Calculated properties

| formula | system | method | mean length of its F-Ti bonds to the surface (before the kick) [Å] | Bader charge on the kicked F atom before the kick [e] | avg. Bader charge (bonded Ti neighbors, pre-kick) [e] |
|---|---|---|---|---|---|
| initially bare TiN(100), then modified (N replaced by 3 F: 2.8 per nm²) | recoil ejection of F from the surface, kick along the outward normal to the F atom, which has 2 F-Ti bonds to the surface and is outermost, 0.71 nm² cell at 0 K | DFT-r2SCAN | 2.04 | -0.74 | 1.84 |